First-principles data

According to DFT (PBE), monoclinic AuCuSnBi [P2/m] (under uniaxial strain of -0.8% in the [010] direction) has a distance from Au to its farthest first-shell neighbor of 2.963 Å.
According to r2SCAN meta-GGA, AuSn8Sb [C222] (-2.4% biaxial strain in the (001) plane) has a distance from Au to its farthest first-shell neighbor of 2.939 Å and a (001) out-of-plane strain of 3.212 %.
According to r2SCAN meta-GGA, orthorhombic PdAuBi8 [C222] ((100) in-plane biaxial strain of -2%) has a distance from Au to its farthest first-shell neighbor of 3.072 Å and a (100) out-of-plane strain of 2.188 %.
At the DFT (PBE) level, orthorhombic AuCuSn2 [Imm2] ((100) in-plane biaxial strain of +1.5%) shows a distance from Au to its farthest first-shell neighbor of 2.940 Å and a (100) out-of-plane strain of -1.708 %.